Calculations on a neutral antimony monovacancy in ordered InAs0.75Sb0.25 (I-42m, tetragonal) (32 atoms per supercell, pure elements as reference) with DFT (r2SCAN) yield an E_form of 2.7 eV.

With r2SCAN+SOC, we obtain for a neutral scandium-on-palladium antisite (14-fold site) in Sc5RhPd4 (P4/mmm, tetragonal) (40 atoms per supercell, pure elements as reference) (remark: doubtful: it includes the strain energy of another functional's geometry) an E_form of 2.6 eV.